Calculations on Fr₂TlInF₆ (space group Fm3̄m, No. 225) with HSE06 yield a theoretical energy gap of 5.4 eV.
Calculations on Ca₄LaPd₅ (space group P4/mmm, No. 123) with r2SCAN yield a bare Drude plasma energy of 4.29 eV, a minimum unscreened ħω_p over polarizations of 4.12 eV, a lowest plasmon energy of 9.75 eV, a plasmonic FOM (−Re ε/Im ε) at 633 nm of 0.87, a fraction of incident sunlight absorbed by an opaque specimen of 36 % and a luminous transmittance T_lum for a 10 nm thin film of 42 %.
Calculations on aluminum monosulfide (AlS) (space group Pnnm, No. 58) with r2SCAN yield a mean atoms-in-molecules (AIM) basin volume for Al of 8.7 Å3 and a mean atoms-in-molecules (AIM) basin volume for S of 34.0 Å3.
With r2SCAN, we obtain for MnAuSe₂ (space group R3̄m, No. 166) a magnetization M of 0.0 μ_B/atom.
With r2SCAN, we obtain for Rb2LiCoH6 (space group P-3m1) an elastic modulus c11 of 42.6 GPa, an elastic modulus c12 of 14.4 GPa, an elastic modulus c13 of -1.7 GPa, an elastic modulus c33 of 68.7 GPa, an elastic modulus c44 of 6.4 GPa and an elastic modulus c14 of 1.9 GPa.
With r2SCAN shifted to the HSE06 gap, we obtain for Rb₂GaB₅O₁₀·4H₂O (space group C222₁, No. 20) an index of refraction along a at a wavelength of 589 nm of 1.49, a b-axis refractive index at 589 nm of 1.50 and a refractive index nc at 589 nm of 1.52.
Calculations on GdFePoO₆ (space group P3̄1c, No. 163) with r2SCAN+U yield an average electron effective mass of 1.10 m_e.
Calculations on K4Pa3TaN8 (space group R-3m) with r2SCAN yield an enthalpy of formation of -1.3 eV/atom.
With r2SCAN, we obtain for La2NiSi3 (space group P6/mmm) a bare Drude plasma energy of 2.79 eV, a minimum unscreened ħω_p over polarizations of 2.64 eV, a lowest plasmon energy of 14.06 eV, a fraction of incident sunlight absorbed by an opaque specimen of 51 %, a luminous transmittance T_lum for a 10 nm thin film of 25 % and a spectral width of the hyperbolic regime of 0.00 eV.
Calculations on Ca₂Pt₄CuAl₃ (space group P4̄m2, No. 115) with r2SCAN yield a mean atoms-in-molecules (AIM) basin volume for Ca of 13.2 Å3, a mean atoms-in-molecules (AIM) basin volume for Pt of 29.8 Å3, a mean atoms-in-molecules (AIM) basin volume for Cu of 14.1 Å3 and a mean atoms-in-molecules (AIM) basin volume for Al of 7.2 Å3.
Calculations on TaRuRhGa (space group I-4m2) with r2SCAN yield an electron occupation of the 4s subshell per gallium atom of 1.1, an occupied Ga 4s band center relative to the Fermi level of -7.79 eV, an electron occupation of the 4p subshell per gallium atom of 2.3 and an occupied Ga 4p band center relative to the Fermi level of -4.13 eV.
Calculations on MoSbOF₉ (space group P2₁/c, No. 14) with r2SCAN + SOC yield a valence-band spin splitting of 0.00 meV, a VB spin-splitting coefficient α of 0.00 eV Å, an energy separation of the spin-split conduction bands of 0.00 meV and a spin-splitting strength α in the conduction band of 0.00 eV Å.
With r2SCAN+rVV10, we obtain for Ho₂(CO₃)(OH)₄ (space group P2₁/c, No. 14) a cell volume per atom of 10 A^3/atom.
Calculations on MgPd₃B (space group Cm, No. 8) with r2SCAN yield an interband imaginary permittivity ε″ at 3 eV of 12 and an interband imaginary permittivity ε″ at 5 eV of 5.9.
Calculations on ordered Mg₀.₅Zn₀.₅Cu (space group P4/mmm, No. 123) with r2SCAN yield a spectral reflectance R(λ) at 450 nm of 65 %, a spectral reflectance R(λ) at 550 nm of 43 %, a spectral reflectance R(λ) at 633 nm of 71 % and a spectral reflectance R(λ) at 650 nm of 76 %.
Calculations on VCo₂Rh (space group P4/mmm, No. 123) with r2SCAN yield an abs(CQ) for Co of 40.6 MHz, a highest ν_NQR(Co) of 8.70 MHz, an electric field gradient Vzz at Rh of -7.14 ×10²¹ V/m² and an EFG asymmetry parameter η at the Rh site of 0.00.